First-principles data

| crystal | symmetry | method | theoretical smallest direct gap [eV] |
|---|---|---|---|
| Cs<sub>5</sub>HF<sub>4</sub> | No. 87 | optPBE-vdW | 3.760 |